First-principles data

RPBE run on Ca2SbF4 (P-3m1), compare: mixture finished: volume in RPBE = 21.02 Å³ per atom, formation energy in RPBE = -3.226 eV per atom
DFT (r2SCAN) run on monoclinic Th2KAsSe3 (Cc) finished: density = 7.28 g/cm³, energy above competing phases = 104 meV/atom, cohesive energy = 5.05 eV/atom
hybrid DFT (HSE06) run on monoclinic PdSeO4 (C2/c) finished: net magnetic moment = 0.00 μB/atom
r²SCAN+rVV10 run on monoclinic C3N (C2/m) finished: volume = 8.2 Å³/atom
r²SCAN+rVV10 run on monoclinic HgAu2C4N4 (C2/m) finished: formation energy = 0.50 eV/atom
r²SCAN+U run on triclinic Cr4Rb3F12 (P1) finished: formation energy = -2.90 eV/atom
DFT (r2SCAN) run on orthorhombic MnLuCsS3 (Cmcm) finished: calculated band gap = 2.18 eV
DFT (r2SCAN) run on rhombohedral KCuC2O6 (R-3) (remark: the magnetic order is undecided) finished: net magnetic moment = 0.20 μB/atom
r²SCAN+rVV10 run on orthorhombic NbLiRb2S4 (Fddd) finished: formation energy = -1.43 eV/atom
an independent-particle absorption spectrum (r²SCAN+rVV10, shifted to HSE06's gap) run on orthorhombic TiCs2S3 (Cmcm), gap: HSE06, wavelength: 589, thickness: 500 finished: calculated height of the onset of absorption above the band gap = 0.00 eV, spread of the onset of absorption between polarisations = 0.98 eV, absorption coefficient at 589 nm = 0.00 per μm, limiting solar efficiency of a film 500 nm thick = 17.8 %, refractive index at 589 nm = 2.56, birefringence at 589 nm = 0.783
DFT (r2SCAN) run on monoclinic LiSi2N3 (Cc) finished: volume = 9.5 Å³/atom
DFT (r2SCAN) run on orthorhombic ScNaSe2 (Pmmn) finished: formation energy = -1.80 eV/atom
DFT (r2SCAN) run on rhombohedral AlMn3TlO8 (R-3m) finished: volume = 14.5 Å³/atom
DFT (r2SCAN) run on tetragonal Ni4BaSi4 (I4/m) finished: net magnetic moment = 0.00 μB/atom
r²SCAN+U run on monoclinic Mn3Hg2O8 (C2/m) finished: net magnetic moment = 0.00 μB/atom
hybrid DFT (HSE06) run on CsTl3Cl4 (P4/mmm) finished: calculated least direct gap = 3.46 eV